Computed values

Q: What does PBEsol (partly with r2SCAN force constants) + T-matrix and Boltzmann transport give for sulfur on the nitrogen site (SN) in beta-Si3N4 (P63/m) (2c (on the threefold axis) N site, charge -1, no free-carrier scattering, 1e20 defects/cm³, averaged over directions) (remark: the same calculation in r2SCAN missed its lab check on dopants that give free carriers; the defect's scattering is probably a little low; this method makes the pure crystal's conductivity far too high)?
A: The phonon thermal conductivity kph at room temperature for a Casimir length of 20 nm is 16.0 W/(m K), the phonon thermal conductivity kph at room temperature for a Casimir length of 100 nm is 30.5 W/(m K) and the phonon thermal conductivity kph at room temperature for a Casimir length of 1000 nm is 55.5 W/(m K).

Task: estimate the HSE06 (partly with r2SCAN force constants) + T-matrix and Boltzmann transport result for Pd on Zn's site in wurtzite ZnO (P63mc) (charge +1, 3 unpaired electrons, no free-carrier scattering, 1e20 defects/cm³, averaged over directions) (remark: the same calculation in r2SCAN missed its lab check on dopants that give free carriers; the defect's scattering is probably a little low; leaves out scattering by the defect's spin or reorientation).
Answer: phonon thermal conductivity kph at room temperature for a Casimir length of 20 nm 9.35 W/(m K), phonon thermal conductivity kph at room temperature for a Casimir length of 100 nm 17.1 W/(m K) and phonon thermal conductivity kph at room temperature for a Casimir length of 1000 nm 27.7 W/(m K)

Q: What does r2SCAN + T-matrix and Boltzmann transport give for Cu on Sn's site in rutile SnO2 (P42/mnm) (charge -1, 2 unpaired electrons, no free-carrier scattering, 1e20 defects/cm³) (remark: this method missed its lab check on dopants that give free carriers; the defect's scattering is probably a little low; leaves out scattering by the defect's spin or reorientation)?
A: The lattice thermal conductivity perpendicular to the c axis at room temperature is 35.4 W/(m K) and the κL ∥ c at room temperature is 50.2 W/(m K).

Q: What does r2SCAN + T-matrix and Boltzmann transport give for tantalum on the aluminum site (TaAl) in zinc blende AlP (F-43m) (charge +2, no free-carrier scattering, 1e20 defects/cm³) (remark: this method missed its lab check on dopants that give free carriers)?
A: The lattice thermal conductivity κL at room temperature in the mass-only approximation for defect scattering is 40.4 W/(m K).

Q: What does r2SCAN + T-matrix and Boltzmann transport give for copper on the hafnium site (CuHf) in m-HfO2 (charge -2, 1 unpaired electron, Cu relaxed off the site, no free-carrier scattering, averaged over directions) (remark: this method missed its lab check on dopants that give free carriers; the defect's scattering is probably a little low; leaves out scattering by the defect's spin or reorientation; the host's anharmonic force constants fit less well than usual)?
A: The κL at room temperature with 1 × 10¹⁷ defects/cm³ is 13.0 W/(m K), the lattice thermal conductivity (LTC) with 1 × 10^18 defects/cm^3 at room temperature is 13.0 W/(m K), the lattice thermal conductivity κl (300 K, 1e19 defects/cm³) is 12.6 W/(m K), the κL at room temperature with 1 × 10²⁰ defects/cm³ is 10.3 W/(m K) and the κph (T = 300 K, n_def = 1 × 10²¹ cm⁻³) is 5.28 W/(m K).

Task: estimate the PBEsol (partly with r2SCAN force constants) + T-matrix and Boltzmann transport result for platinum on the aluminum site (PtAl) in α-Al2O3 (R-3c) (charge -3, Pt relaxed off the site, no free-carrier scattering, averaged over directions) (remark: the same calculation in r2SCAN missed its lab check on dopants that give free carriers; the defect's scattering is probably a little low; may not be converged in the phonon mesh; rough, as it's largely extrapolated to long waves).
Answer: κph (T = 300 K, n_def = 1 × 10²¹ cm⁻³) 6.45 W/(m K)

Q: What does HSE06 (partly with r2SCAN force constants) + T-matrix and Boltzmann transport give for Cd on C's site in 4H-SiC (P63mc) (4H polytype, hexagonal (h) C site, neutral, 2 unpaired electrons, averaged over directions) (remark: the same calculation in r2SCAN missed its lab check; leaves out scattering by the defect's spin or reorientation; rough, as it's largely extrapolated to long waves; from a small supercell, whose images affect the defect strongly)?
A: The κph (T = 300 K, n_def = 1 × 10²¹ cm⁻³) is 37.0 W/(m K).

Q: What does r2SCAN + T-matrix and Boltzmann transport give for Sr on Ga's site in beta-Ga2O3 (C2/m) (octahedral Ga site, charge -1, no free-carrier scattering, 1e20 defects/cm³, averaged over directions) (remark: this method missed its lab check on dopants that give free carriers; the defect's scattering is probably a little low)?
A: The phonon thermal conductivity kph at room temperature for a Casimir length of 20 nm is 5.18 W/(m K), the phonon thermal conductivity kph at room temperature for a Casimir length of 100 nm is 7.78 W/(m K) and the phonon thermal conductivity kph at room temperature for a Casimir length of 1000 nm is 11.3 W/(m K).